First-principles data

LAK on r2SCAN geometries run on Si3Ge (P-4m2) doped with tellurium to 7.5×10²⁰ cm⁻³ (6.25% of the germanium sites), ordered alloy, periodic array of neutral dopants, at the undoped r2SCAN lattice, no spin-orbit coupling (remark: not checked against measurements) finished: shift of the valence band edge on doping (aligned at the host's cores) = -0.084 eV, spectral weight kept by the valence band edge = 98 %, share of the valence band edge on Te = 2.4 %, shift of the conduction band edge on doping (aligned at the host's cores) = -0.348 eV, spectral weight kept by the conduction band edge = 78 %, share of the conduction band edge on Te = 9.3 %
DFT (r2SCAN) run on InAs (F-43m) with Be on 1.56% of the In sites (2.8×10²⁰ cm⁻³), periodic array of neutral dopants, at the undoped r2SCAN+rVV10 lattice, no spin-orbit coupling (remark: not checked against measurements) finished: shift of the valence band edge on doping (aligned at the host's cores) = 0.016 eV, spectral weight kept by the valence band edge = 99 %, share of the valence band edge on Be = 0.2 %, shift of the conduction band edge on doping (aligned at the host's cores) = 0.035 eV, spectral weight kept by the conduction band edge = 100 %, share of the conduction band edge on Be = 0.5 %
LAK on r2SCAN+rVV10 geometries run on 2H-phase MoSe2 (P63/mmc) with 4.17% Ta-for-Mo substitution (dopant concentration 6.7×10²⁰ cm⁻³), bulk layered crystal, periodic array of neutral dopants, at the undoped r2SCAN+rVV10 lattice, no spin-orbit coupling (remark: not checked against measurements) finished: shift of the valence band edge on doping (aligned at the host's cores) = 0.069 eV, spectral weight kept by the valence band edge = 96 %, share of the valence band edge on Ta = 2.6 %, shift of the conduction band edge on doping (aligned at the host's cores) = 0.036 eV, spectral weight kept by the conduction band edge = 97 %, share of the conduction band edge on Ta = 0.3 %
HSE06 on r2SCAN geometries run on InGaZnO4 (R3m) with Al on 25% of the In sites (3.1×10²¹ cm⁻³), crystal with Ga and Zn in separate layers, periodic array of neutral dopants, at the undoped r2SCAN lattice, no spin-orbit coupling (remark: not checked against measurements) finished: shift of the valence band edge on doping (aligned at the host's cores) = 0.070 eV, spectral weight kept by the valence band edge = 96 %, share of the valence band edge on Al = 0.0 %, shift of the conduction band edge on doping (aligned at the host's cores) = 0.083 eV, spectral weight kept by the conduction band edge = 99 %, share of the conduction band edge on Al = 2.9 %
DFT (r2SCAN) run on Si3Ge (P-4m2) doped with indium to 1.9×10²⁰ cm⁻³ (1.56% of the germanium sites), ordered alloy, periodic array of neutral dopants, at the undoped r2SCAN lattice, no spin-orbit coupling (remark: not checked against measurements) finished: shift of the valence band edge on doping (aligned at the host's cores) = 0.074 eV, spectral weight kept by the valence band edge = 83 %, share of the valence band edge on In = 3.9 %, shift of the conduction band edge on doping (aligned at the host's cores) = 0.017 eV, spectral weight kept by the conduction band edge = 99 %, share of the conduction band edge on In = 0.7 %
TASK on r2SCAN geometries run on SnO2 (P42/mnm) with Ta on 3.12% of the Sn sites (8.6×10²⁰ cm⁻³), periodic array of neutral dopants, at the undoped r2SCAN lattice, no spin-orbit coupling (remark: not checked against measurements) finished: shift of the valence band edge on doping (aligned at the host's cores) = -0.036 eV, spectral weight kept by the valence band edge = 98 %, share of the valence band edge on Ta = 0.0 %, shift of the conduction band edge on doping (aligned at the host's cores) = 0.039 eV, spectral weight kept by the conduction band edge = 98 %, share of the conduction band edge on Ta = 0.9 %
TASK on r2SCAN geometries run on cubic In2O3 (space group Ia-3) in which Nb replaces 3.12% of the In atoms (9.5×10²⁰ cm⁻³), periodic array of neutral dopants, site beside 6 O, at the undoped r2SCAN lattice, site symmetry 2, no spin-orbit coupling (remark: not checked against measurements; another form is close in energy, and other methods may prefer it; its carriers are neither clearly free nor bound) finished: shift of the valence band edge on doping (aligned at the host's cores) = -0.081 eV, spectral weight kept by the valence band edge = 90 %, share of the valence band edge on Nb = 0.0 %, shift of the conduction band edge on doping (aligned at the host's cores) = -0.053 eV, spectral weight kept by the conduction band edge = 98 %, share of the conduction band edge on Nb = 0.5 %
HSE06 on r2SCAN geometries run on c-Ge (Fd-3m) at a substitutional Si doping level of 6.8×10²⁰ cm⁻³ (atomic fraction 1.56%), periodic array of neutral dopants, at the undoped r2SCAN lattice, no spin-orbit coupling, conduction band edge taken at L (remark: not checked against measurements) finished: shift of the valence band edge on doping (aligned at the host's cores) = -0.010 eV, spectral weight kept by the valence band edge = 100 %, share of the valence band edge on Si = 1.0 %, shift of the conduction band edge on doping (aligned at the host's cores) = 0.003 eV, spectral weight kept by the conduction band edge = 100 %, share of the conduction band edge on Si = 1.4 %
DFT (r2SCAN) run on c-Ge (Fd-3m) at a substitutional As doping level of 2.0×10²⁰ cm⁻³ (atomic fraction 0.463%), periodic array of neutral dopants, at the undoped r2SCAN lattice, no spin-orbit coupling, conduction band edge taken at L (remark: not checked against measurements) finished: shift of the valence band edge on doping (aligned at the host's cores) = -0.020 eV, spectral weight kept by the valence band edge = 100 %, share of the valence band edge on As = 0.3 %, shift of the conduction band edge on doping (aligned at the host's cores) = -0.036 eV, spectral weight kept by the conduction band edge = 98 %, share of the conduction band edge on As = 1.1 %
DFT (r2SCAN) run on monoclinic β polymorph of Ga2O3 (C2/m) with Ga-site Mo doping (site fraction 4.17%, dopant density 1.6×10²¹/cm³), periodic array of neutral dopants, site beside 6 O, at the undoped r2SCAN lattice, no spin-orbit coupling (remark: not checked against measurements) finished: shift of the valence band edge on doping (aligned at the host's cores) = -0.034 eV, spectral weight kept by the valence band edge = 98 %, share of the valence band edge on Mo = 0.1 %, spin splitting of the valence band edge (minority minus majority) = 0.021 eV, shift of the conduction band edge on doping (aligned at the host's cores) = 0.130 eV, spectral weight kept by the conduction band edge = 95 %
LAK on r2SCAN geometries run on InP (F-43m) at a substitutional Si doping level of 3.1×10²⁰ cm⁻³ (P-site dopant fraction x = 1.56%), periodic array of neutral dopants, at the undoped r2SCAN+rVV10 lattice, no spin-orbit coupling (remark: not checked against measurements) finished: shift of the valence band edge on doping (aligned at the host's cores) = 0.115 eV, spectral weight kept by the valence band edge = 79 %, share of the valence band edge on Si = 6.5 %, shift of the conduction band edge on doping (aligned at the host's cores) = 0.039 eV, spectral weight kept by the conduction band edge = 98 %, share of the conduction band edge on Si = 0.4 %
LAK on r2SCAN geometries run on SiGe (F-43m) at a substitutional N doping level of 7.3×10²⁰ cm⁻³ (Ge-site dopant fraction x = 3.12%), ordered alloy, periodic array of neutral dopants, at the undoped r2SCAN lattice, site symmetry 3m, no spin-orbit coupling (remark: not checked against measurements) finished: shift of the valence band edge on doping (aligned at the host's cores) = -0.041 eV, spectral weight kept by the valence band edge = 89 %, share of the valence band edge on N = 1.5 %, spin splitting of the valence band edge (minority minus majority) = -0.016 eV